{"compound": "amorphous HfO2 surface at a coverage of 6.7 OH per nm²", "system": "surface Hf atom (bonded to 7 O, and to F of the adsorbate; 3.7 Å below the adsorbate-free surface's top heavy atom) beside intact adsorbed ClF3, surface coverage 0.84 nm⁻²", "method": "r2SCAN ΔSCF on r2SCAN+rVV10 geometries", "remark": "its lab check passed, but had no case like this; one small patch, and a learned potential made the glass; at best metastable, as a reacted form is lower; less sure for a transition metal in a compound", "Hf 4f7/2 relative binding energy (substrate line set to zero) [eV]": 0.57, "Hf 4f7/2 CLS in the initial-state approximation, relative to the substrate peak [eV]": 0.58, "Hf 4f7/2 XPS shift due to final-state effects, measured from the substrate's own peak [eV]": -0.01}